Ba3Al2As4 (Pnma, orthorhombic)
functional: r2SCAN+rVV10
a-axis hole effective mass: 0.91 m_e
c-axis hole mass m_h,c: 1.4 m_e
hole mass along the b-axis: 2.0 m_e

KErP4O12 (P21, monoclinic)
functional: r²SCAN
hole mass along the b-axis: 2.7 m_e
hole mass 19° off [10−1]: 6.4 m_e
hole effective mass m_h* at 23° from the (100) normal: 25 m_e

CoCrF5 (Immm)
functional: r2SCAN+U
c-axis hole mass m_h,c: 4.3 m_e
a-axis hole effective mass: 10 m_e
hole mass along the b-axis: 21 m_e

K3GaSe3 (C2/m, monoclinic)
functional: r2SCAN+rVV10
hole mass along the b-axis: 1.4 m_e
hole effective mass m_h* at 2° from the (100) normal: 2.8 m_e
effective hole mass along a direction tilted 2° from the c axis: 6.7 m_e

C10H8Cu2N8 (P21/c, monoclinic)
functional: r2SCAN+rVV10
effective hole mass along a direction tilted 6° from the c axis: 4.9 m_e
hole mass along the b-axis: 11 m_e
hole effective mass m_h* at 6° from the (100) normal: 50 m_e

Ca3FeRhO6 (R-3c, rhombohedral)
functional: r2SCAN+U
in-plane (ab) hole effective mass: 6.8 m_e
c-axis hole mass m_h,c: 1.9 m_e

C8H5ClN2O (P21/c, monoclinic)
functional: r2SCAN+rVV10
hole mass along the b-axis: 2.2 m_e
hole effective mass at 3° from the a axis: 18 m_e

Sr2NpO2N2 (I4/mmm)
functional: r²SCAN
in-plane (ab) hole effective mass: 0.31 m_e

CaYCuS3 (Pnma)
functional: r²SCAN
c-axis hole mass m_h,c: 0.74 m_e
hole mass along the b-axis: 1.4 m_e
a-axis hole effective mass: 2.1 m_e

Rb3K4AgBr8 (C2/m, monoclinic)
functional: r2SCAN+rVV10
c-axis hole mass m_h,c: 4.7 m_e
hole mass along the b-axis: 12 m_e

YBi(BO3)2 (R-3, rhombohedral)
functional: r²SCAN
in-plane (ab) hole effective mass: 2.1 m_e
c-axis hole mass m_h,c: 2.8 m_e

CuSc2NpO8 (C2/m, monoclinic)
functional: r²SCAN
remark: Its Cu is formally divalent, but has no moment here. Opposed spins weren't tried, and may lie lower and have a far wider gap, so this state and its values may be false
hole mass along the b-axis: 1.9 m_e
hole mass 9° off [101]: 2.7 m_e
hole mass 5° off [10−1]: 8.4 m_e

Sr2GaRuO6 (C2/m, monoclinic)
functional: r²SCAN
hole effective mass m_h* at 5° from the (100) normal: 1.7 m_e
hole mass along the b-axis: 3.2 m_e
effective hole mass along a direction tilted 5° from the c axis: 3.3 m_e

Tb5V2O12 (P-1)
functional: r2SCAN+U
a-axis hole effective mass: 3.5 m_e

Pb2MgBr6 (C2/m)
functional: r2SCAN+rVV10
hole effective mass at 3° from the a axis: 0.68 m_e
hole mass along the b-axis: 0.83 m_e
hole eff. mass (3° from ab-plane normal): 2.8 m_e

Y4AgBiS8 (R3m, rhombohedral)
functional: r2SCAN+rVV10
in-plane (ab) hole effective mass: 3.0 m_e
c-axis hole mass m_h,c: 0.44 m_e

Na3BaCa2BiSb2 (Amm2, orthorhombic)
functional: r2SCAN+rVV10
a-axis hole effective mass: 0.24 m_e
hole mass along the b-axis: 1.9 m_e
c-axis hole mass m_h,c: 2.2 m_e

Mg2CrBr6 (C2/m, monoclinic)
functional: r2SCAN+U+rVV10
hole mass along the b-axis: 1.0 m_e

NaRhP2O7 (P21, monoclinic)
functional: r²SCAN
m_h* (⊥ bc plane): 3.7 m_e
hole mass along the b-axis: 4.8 m_e
c-axis hole mass m_h,c: 7.8 m_e

K3Al2Bi3 (Cmcm)
functional: r2SCAN+rVV10
c-axis hole mass m_h,c: 0.25 m_e
hole mass along the b-axis: 0.97 m_e
a-axis hole effective mass: 1.7 m_e

ordered Hg0.25Cd0.75Se (Pmn21, orthorhombic)
functional: r2SCAN+rVV10
a-axis hole effective mass: 0.92 m_e
hole mass along the b-axis: 0.94 m_e
c-axis hole mass m_h,c: 1.3 m_e

V5W3O20 (P1, triclinic)
functional: r2SCAN+U
hole effective mass at 2° from the b axis: 2.1 m_e
hole effective mass at 3° from the a axis: 6.8 m_e
hole eff. mass (3° from ab-plane normal): 12 m_e

C13H15NO4S (P21, monoclinic)
functional: r2SCAN+rVV10
hole mass along the b-axis: 7.0 m_e
a-axis hole effective mass: 15 m_e

Na2In2B2P4O16(OH)2 (P21/c, monoclinic)
functional: r²SCAN
hole effective mass at 11° from the a axis: 5.4 m_e
hole eff. mass (11° from ab-plane normal): 8.0 m_e
hole mass along the b-axis: 12 m_e